formula, space group, case, theory, remark, migration barrier for 3D diffusion without ZPE correction [eV], 3D migration energy barrier Em with zero-point correction [eV]
AlTiN₂, I4₁/amd, "C hopping between interstitial positions, resting state: C_N + kicked-out N", r2SCAN, not checked against measurements, 2.53, 2.48